Crystal; Space group; Case; Theory; Remark; Result
LaRhSb; Pnma; -; r2SCAN meta-GGA; -; ΔH_f -1.1 eV atom⁻¹
Li4Cu3Mn3Sn2O16; Cm; neutral O vacancy, O-rich; r²SCAN+U; -; formation energy E_f 1.0 eV
monoclinic Sc2Zr3N4; C2/m; (20-3)-oriented surface; r2SCAN meta-GGA; -; workfunction 2.7 eV
cubic Ti2TcIr; Fm-3m; (210)-oriented surface; r²SCAN+rVV10; -; workfunction 4.1 eV
As2Te2S; R-3m; -; r2SCAN meta-GGA; -; "density ρ 5.44 g/cm³; energy relative to the most stable decomposition products 53 meV per atom; atomisation energy per atom 2.66 eV atom⁻¹"
tetragonal TiHg; P4/mmm; -; revTPSS; the magnetic order is undecided; magnetization M 0.0 μB per atom
cubic Zn26SnS27; F-43m; -; r²SCANh; -; computed band gap E_g 1.6 eV
monoclinic LiAlCl4; P2_1/c; -; r2SCAN meta-GGA; -; "density ρ 1.97 g/cm³; energy relative to the most stable decomposition products -27 meV per atom; atomisation energy per atom 3.63 eV atom⁻¹"
rhombohedral Ca3Al2O6; R-3; (11-20)-oriented surface; r2SCAN meta-GGA; -; surface energy γ 1.3 J/m2
orthorhombic PbIn2S4; Pnma; neutral In monovacancy (V_In), In-rich chemical potentials; r2SCAN meta-GGA; -; formation energy E_f 4.0 eV
monoclinic FeCo4Ga; C2/m; interstitial B (B_i); r2SCAN meta-GGA; -; "binding energy (BE) of one additional B atom -1.51 eV; relaxation volume of one B interstitial 10.1 Å3; total magnetic moment of the cell with one extra B atom relative to the pristine cell -1.3 μ_B"
rock-salt CaO; Fm-3m; interstitial Se (Se_i); the study of a defect (r²SCAN, against HSE06's band edges); -; "mid-gap defect formation energy in the most favourable chemical-potential limit 5.82 eV; formation energy of the interstitial with the Fermi level at midgap, referenced to the pure element 5.76 eV"